compound & symmetry & case & method & remark & result \\
\hline
amorphous-phase Ru$_{72}$W$_{18}$N$_{10}$ & - & simulated melt quench, clamped nuclei & LDA + Kubo-Greenwood on PBEsol geometries & the same calculation in r2SCAN missed its lab check on glasses; a learned potential made the glass & residual resistivity 111 μΩ cm \\
molybdenum & Im$\bar{3}$m, #229 & random substitution of molybdenum by niobium, N$_{defects}$/N$_{sites}$ = 25.0/100, static ions, directional average & r²SCAN + Kubo-Greenwood on PBEsol geometries & the extrapolation to zero broadening is over 20% unsure & residual resistivity 5.0 μΩ cm; residual resistivity per defect concentration 0.20 μΩ cm per % of sites \\
Al3Y & P63/mmc & randomly placed Y atoms on Al sites, 6.2 per 100 lattice sites, or 8% of the Al sites, atoms at rest, averaged over directions & LDA + Kubo-Greenwood on PBEsol geometries & - & residual resistivity 124 μΩ cm; residual resistivity per defect concentration 20 μΩ cm per % of sites \\
tungsten & Im$\bar{3}$m, #229 & random substitution of tungsten by molybdenum, N$_{defects}$/N$_{sites}$ = 25.0/100, static ions, directional average & LDA + Kubo-Greenwood on PBEsol geometries & the extrapolation to zero broadening is over 20% unsure; spin-orbit coupling, which is left out, would probably raise it & residual resistivity 1.1 μΩ cm; residual resistivity per defect concentration 0.044 μΩ cm per % of sites \\
amorphous Ti45W30N25 & - & melt-quenched, atoms at rest & LDA + Kubo-Greenwood on PBEsol geometries & the same calculation in r2SCAN missed its lab check on glasses; its elements have begun to separate, so it may depend on the cell's size; a learned potential made the glass & residual resistivity 169 μΩ cm \\
cobalt disilicide & Fm$\bar{3}$m, #225 & random substitution of cobalt by rhodium, 36% of Co sites, equivalent to 12.1 per 100 total lattice sites, no thermal vibrations, isotropic average & PBEsol + Kubo-Greenwood & - & residual resistivity 36.6 μΩ cm; residual resistivity per defect concentration 3.0 μΩ cm per % of sites \\
aluminum & Fm$\bar{3}$m, #225 & random substitution of aluminum by tantalum, N$_{defects}$/N$_{sites}$ = 2.9/100, static ions, directional average & r²SCAN + Kubo-Greenwood on PBEsol geometries & - & residual resistivity 17.6 μΩ cm; residual resistivity per defect concentration 6.1 μΩ cm per % of sites \\
nickel monosilicide & Pnma, #62 & random substitution of nickel by molybdenum, 6% of Ni sites, equivalent to 3.1 per 100 total lattice sites, no thermal vibrations, isotropic average & r²SCAN + Kubo-Greenwood on PBEsol geometries & a cell changed shape, which a film might not allow & residual resistivity 74.6 μΩ cm; residual resistivity per defect concentration 24 μΩ cm per % of sites \\